Calculated properties

AuScO2 (01-12) (R-3m) by r2SCAN => surface energy 0.82 J/m2